Computed values

MnP3O9 (P-1); r2SCAN+U shifted to the HSE06 gap; refractive index at long wavelengths: 1.66; electronic permittivity: 2.76; refractive index at 589 nm: 1.69; birefringence at long wavelengths: 0.093; birefringence at 589 nm: 0.115; Abbe number: 29
CsRb3K2I6 (C2/m); r2SCAN shifted to the HSE06 gap + spin-orbit coupling; refractive index at long wavelengths: 1.71; electronic permittivity: 2.91; refractive index at 589 nm: 1.75; birefringence at long wavelengths: 0.001; birefringence at 589 nm: 0.002; Abbe number: 26
BaAl2(P2O7)2 (P-1); r2SCAN shifted to the HSE06 gap; refractive index at long wavelengths: 1.59; electronic permittivity: 2.53; refractive index at 589 nm: 1.60; birefringence at long wavelengths: 0.021; birefringence at 589 nm: 0.022; Abbe number: 87
SrU(BO3)2 (R-3); r2SCAN+U shifted to the HSE06 gap; refractive index at long wavelengths: 1.76; electronic permittivity: 3.08; refractive index at 589 nm: 1.78; birefringence at long wavelengths: 0.070; birefringence at 589 nm: 0.075; Abbe number: 47